* orthorhombic ordered Hf$_{0.5}$Zr$_{0.5}$TaSi$_2$ [#25], +2% in-plane biaxial strain, (001)-oriented (hexagonal parent {10-10}): GGA-PBE electronic density of states near the Fermi level (within about 0.4 eV) 0.459 states/eV per atom